Computed values

[DFT (r2SCAN)] Al3Os (P42/mnm): computed smallest valence-to-conduction band separation at the same k-point = 1.14 eV
[hybrid DFT (HSE06)] Li4S4Ti (I222): computed smallest valence-to-conduction band separation at the same k-point = 3.57 eV
[hybrid DFT (HSE06)] LaN5Th3 (R3m): computed smallest valence-to-conduction band separation at the same k-point = 2.60 eV
[HSE06+D3] AlGaS3 (Cc): computed smallest valence-to-conduction band separation at the same k-point = 3.54 eV, density ρ = 3.09 g cm⁻³, ΔE vs. competing phases = 37 meV atom⁻¹
[hybrid DFT (HSE06)] AlAuS2 (I-42d): computed smallest valence-to-conduction band separation at the same k-point = 1.91 eV
[hybrid DFT (HSE06)] BaI5In2Li (Cmc21): computed smallest valence-to-conduction band separation at the same k-point = 2.62 eV
[DFT (r2SCAN)] O7Pd2Y2 (Fd-3m): computed smallest valence-to-conduction band separation at the same k-point = 1.74 eV
[hybrid DFT (HSE06)] AlGaS2Se (P-3m1): computed smallest valence-to-conduction band separation at the same k-point = 2.77 eV
[hybrid DFT (HSE06)] RbLiWO4 (I-4): computed smallest valence-to-conduction band separation at the same k-point = 6.50 eV
[hybrid DFT (HSE06)] Y3ScO6 (Ia-3): computed smallest valence-to-conduction band separation at the same k-point = 5.37 eV
[hybrid DFT (HSE06)] AgLaTe2 (P-421m): computed smallest valence-to-conduction band separation at the same k-point = 1.64 eV
[hybrid DFT (HSE06)] F6NiZn (P-31c): computed smallest valence-to-conduction band separation at the same k-point = 4.16 eV
[HSE06+D3] CaSe4Y2 (R-3m): computed smallest valence-to-conduction band separation at the same k-point = 3.05 eV, density ρ = 4.82 g cm⁻³, ΔE vs. competing phases = 91 meV atom⁻¹; vs observed: CaSe4Y2 (Yb3Se4 type): density = 4.47 g/cm³ (X-ray)
[hybrid DFT (HSE06)] potassium tetrahydridozincate (Fddd): computed smallest valence-to-conduction band separation at the same k-point = 4.70 eV
[hybrid DFT (HSE06)] ClF3Sn (I4mm): computed smallest valence-to-conduction band separation at the same k-point = 4.20 eV
[hybrid DFT (HSE06)] Al2Cs2O7Sb2 (P-3m1): computed smallest valence-to-conduction band separation at the same k-point = 4.82 eV